Simulation summary

Crystal & Space group & Method & ΔEf [eV/atom] \\
\hline
BaPrRu4Si2As2 & P4/mmm & DFT (r2SCAN) & -0.88 \\
tetragonal Fe5Pt2 & I4/mmm, tetragonal & DFT (r2SCAN) & -0.14 \\